Q: What does MACE-MPA-0 (machine-learned potential) give for delta-MoN (#186)?
A: The formation energy is -0.38 eV per atom.
When MoN (phase not stated) is measured, the formation enthalpy is -70 kJ/mol.

Task: estimate the SCAN result for SnAgCoMn (#216) (remark: doubtful).
Answer: formation energy 0.03 eV per atom

Q: What does r2SCAN+rVV10 give for SnHgPb4Se6 (#164)?
A: The formation energy is -0.54 eV per atom.

Task: estimate the r²SCAN result for Ti2HfBa3O9 (#38).
Answer: formation energy -3.54 eV per atom

Q: What does LDA give for SnTiPbSrO6 (#129) (remark: doubtful: it includes the strain energy of another functional's geometry)?
A: The formation energy is -2.56 eV per atom.

Task: estimate the PBE result for Nb2S5 (I4/mmm).
Answer: formation energy -0.53 eV per atom

Task: estimate the r²SCAN result for SnSiGe2 (#115).
Answer: formation energy 0.07 eV per atom

Task: estimate the rev-vdW-DF2 result for GeSn3O4 (#8).
Answer: formation energy -1.29 eV per atom

Task: estimate the PBEsol result for InBNP (#8).
Answer: formation energy 0.04 eV per atom

Task: estimate the PBEsol result for ZnHg4S5 (I-4m2).
Answer: formation energy -0.31 eV per atom

Task: estimate the PBEsol result for GeScInSe4 (I-4m2).
Answer: formation energy -0.74 eV per atom

Task: estimate the MACE-MPA-0+D3(BJ) (machine-learned potential) result for Ga8Se5S3 (P3m1).
Answer: formation energy -0.64 eV per atom

Task: estimate the LDA result for Pd4CaBaSb4 (#139) (remark: doubtful: it includes the strain energy of another functional's geometry).
Answer: formation energy -0.61 eV per atom

Q: What does SevenNet-0 (machine-learned potential) give for cubic BiRb3 (#225)?
A: The formation energy is -0.29 eV per atom.

Task: estimate the r2SCAN+D3(BJ) result for ZrSrO2S (#123).
Answer: formation energy -3.02 eV per atom

Q: What does MACE-MPA-0 (machine-learned potential) give for Ti3SiO8 (Cmmm)?
A: The formation energy is -3.04 eV per atom.

Task: estimate the r²SCAN result for NiCoSi4 (#166) (remark: doubtful: it includes the strain energy of another functional's geometry).
Answer: formation energy -0.43 eV per atom

Task: estimate the LDA result for ZnKCO3F (#187).
Answer: formation energy -1.95 eV per atom

Q: What does PBE give for Zr3HfO8 (#25)?
A: The formation energy is -3.45 eV per atom.

Q: What does PBE give for Nb3AsP2 (#8) (ordered, space group Cm, 25% unlike pairs) (remark: doubtful: it includes the strain energy of another functional's geometry)?
A: The formation energy is -0.91 eV per atom.

Task: estimate the PBE+U result for CaEu2O3 (#15).
Answer: formation energy -3.12 eV per atom

Q: What does PBE give for B20 CoSi (#198)?
A: The formation energy is -0.58 eV per atom.
As measured, it has a formation enthalpy of -100.42 kJ/mol.

Task: estimate the PBE result for La2FeIn6Sn2 (P4/mmm).
Answer: formation energy -0.35 eV per atom

Q: What does PBEsol give for CoAs (Pnma)?
A: The formation energy is -0.37 eV per atom.
As measured, it has a formation enthalpy of -56.9 kJ/mol.